Simulation summary

Calculations on the (11$\bar{2}$0) face of Li$_{4}$Cl$_{3}$Br (R$\bar{3}$m, rhombohedral) (thickness t = 3.7 Å) with PBE yield an ionization potential (IP) of 6.86 eV.

With PBEsol, we obtain for the (001) face of NaO$_{3}$Cl (P2$_{1}$/m, monoclinic) (thickness t = 6.2 Å) an ionization potential (IP) of 6.76 eV.

With PBEsol+D3, we obtain for the (11-20) surface of In2PAs (R3m) (8.5 Å film) an ionization potential (IP) of 5.04 eV.

Calculations on the (11-20) surface of SrCaO2 (P-6m2) (5.1 Å film) with PBE+D3(BJ) yield an ionization potential (IP) of 2.42 eV.

With r2SCAN, we obtain for an ultrathin sheet of MoW$_{2}$Se$_{3}$Te$_{3}$ (remark: doubtful) an ionization potential (IP) of 5.58 eV.

With PBEsol, we obtain for the (110) face of MgO (thickness t = 10.5 Å) an ionization potential (IP) of 4.74 eV. In the lab, MgO (Fm-3m) shows an ionisation energy of 9.1 eV (UPS).

Calculations on the (11$\bar{2}$0) face of Al$_{2}$CTe (R3m, rhombohedral) (thickness t = 10.8 Å) with PBE0 yield an ionization potential (IP) of 5.31 eV.

Calculations on the (11$\bar{2}$0) face of hexagonal-diamond Ge (P6$_{3}$/mmc, hexagonal) (slab thickness 10.0 Å, H-passivated) with PBEsol yield an ionization potential (IP) of 4.46 eV.

Calculations on a (110) film of InSb (about 9 Å thick, with P for the outermost Sb) with PBE yield an ionization potential (IP) of 4.88 eV.

Calculations on a sheet of SnGeS4 with HSE06@PBE yield an ionization potential (IP) of 7.02 eV.

With RPBE+D3(BJ), we obtain for an ultrathin sheet of tetradymite-type Sb$_{2}$SeTe$_{2}$ (1 layer thick) an ionization potential (IP) of 4.87 eV.

With LDA, we obtain for In substituting for Ga in a sheet of GaS (1 in 18) an ionization potential (IP) of 6.28 eV.

Calculations on an ultrathin sheet of Mo$_{2}$TeS$_{3}$ (Cm, monoclinic) (2L) with r2SCAN+rVV10 (remark: doubtful) yield an ionization potential (IP) of 4.25 eV.

Calculations on a sheet of 2H-SnS2 (P-3m1) (2 layers) with PBEsol+D3 yield an ionization potential (IP) of 6.65 eV. When SnS2 (P-3m1) is measured, the ionisation energy is 6.44 eV (single crystal, 300 K, slight surface contamination, possible band bending, XPS).

Calculations on the (010) face of Al$_{2}$GeSiO$_{7}$ (Cm, monoclinic) (thickness t = 11.8 Å) with HSE06@PBE yield an ionization potential (IP) of 8.50 eV.

Calculations on the (11$\bar{2}$0) face of MgCdS$_{2}$ (P3m1, trigonal) (thickness t = 6.2 Å) with PBE yield an ionization potential (IP) of 6.20 eV.

With HSE06@PBE, we obtain for the (11$\bar{2}$0) face of InAlN$_{2}$ (P3m1, trigonal) (thickness t = 8.3 Å) an ionization potential (IP) of 6.12 eV.

With PBEsol, we obtain for the (001) surface of anatase-type ZrO2 (I41/amd) (13.5 Å film) an ionization potential (IP) of 5.98 eV.

With LDA, we obtain for the (11$\bar{2}$0) face of CsICl$_{2}$ (R$\bar{3}$m, rhombohedral) (thickness t = 6.0 Å) an ionization potential (IP) of 6.19 eV.

Calculations on the (001) face of LiF (thickness t = 13.7 Å) with HSE06+D3(BJ) yield an ionization potential (IP) of 9.32 eV. When LiF (Fm-3m) is measured, the ionisation energy is 12 eV (photoemission threshold, Eg + Ea).

Calculations on an ultrathin sheet of In$_{2}$SSe$_{2}$ (Cm, monoclinic) (1 layer thick) with PBE+D3(BJ) (remark: doubtful) yield an ionization potential (IP) of 6.22 eV.

Calculations on the (10$\bar{1}$0) face of Pb$_{2}$SnSeTe$_{2}$ (P$\bar{3}$m1, trigonal) (thickness t = 15.7 Å) with r2SCAN+rVV10 yield an ionization potential (IP) of 4.49 eV.

With PBEsol, we obtain for the (11-20) surface of Pb5S2Se2Te (R-3m) (8.6 Å film) an ionization potential (IP) of 4.72 eV.

With HSE06@PBE, we obtain for a thin (0001)-oriented layer of Si$_{3}$N$_{4}$ (thickness of about 7 Å, with substitution of the outermost N by Sb) an ionization potential (IP) of 5.71 eV.